NiSbTe₄ in P2/m, #10; PBE+D3(BJ); shortest Sb nearest-neighbour distance: 3.011 Å; largest Sb–ligand distance in the first coordination shell: 3.014 Å
LiS₂Sb in C2/c, #15, +1.6% strain along [010], no Poisson relaxation; GGA-PBEsol (remark: doubtful); shortest Sb nearest-neighbour distance: 2.553 Å; largest Sb–ligand distance in the first coordination shell: 2.870 Å
As₇Sb in Pm, #6; PBE+D3(BJ); shortest Sb nearest-neighbour distance: 2.688 Å; largest Sb–ligand distance in the first coordination shell: 2.701 Å
antimony tribromide in C2/m, #12; PBE+D3(BJ); shortest Sb nearest-neighbour distance: 2.821 Å; largest Sb–ligand distance in the first coordination shell: 2.832 Å
InGaPSb in Pm; GGA-PBEsol; shortest Sb nearest-neighbour distance: 2.601 Å; largest Sb–ligand distance in the first coordination shell: 2.767 Å
Sb4S3Te3 in C2/m; DFT-LDA; shortest Sb nearest-neighbour distance: 2.640 Å; largest Sb–ligand distance in the first coordination shell: 3.086 Å
ClH₂Li₂Sb in Pm, #6, pressurized to 7.5 GPa; GGA-PBE (remark: doubtful); shortest Sb nearest-neighbour distance: 1.739 Å; largest Sb–ligand distance in the first coordination shell: 1.739 Å
Ca₂FeO₆Sb in P2₁/m, #11; GGA-PBE (remark: not the ground state); shortest Sb nearest-neighbour distance: 1.997 Å; largest Sb–ligand distance in the first coordination shell: 2.039 Å
ordered Ga₀.₅Al₀.₅Sb in C2/m, #12; r²SCAN; shortest Sb nearest-neighbour distance: 2.803 Å; largest Sb–ligand distance in the first coordination shell: 3.320 Å
MgSbF5 in P21/c; GGA-PBE; shortest Sb nearest-neighbour distance: 2.028 Å; largest Sb–ligand distance in the first coordination shell: 2.344 Å